Computed values

Calculations on the reaction Si-C + CH3OH → Si-OCH3 + H-C of one molecule with one Si-C bond in non-crystalline silicon oxycarbide containing 9 atom % C but no H (simulation cell Si42C10O64) (at one 1.95 Å bond picked as typical, with the attacked Si bonded to 2 O and 2 C, and the leaving C to 4 Si at angles of 96°, 103° and 127° to the bond, with the molecule beside it, before it reacts) with r²SCAN+rVV10 (remark: the glass is a bond-switching model) yield a Si···C separation of the attacked centre and the leaving atom of 1.95 Å, an internuclear distance r between the attacked silicon and the oxygen of the attacking molecule of 5.31 Å, a distance between the attacking molecule's oxygen and the transferring hydrogen of 0.97 Å and a distance between the leaving C and the transferred H of 6.15 Å.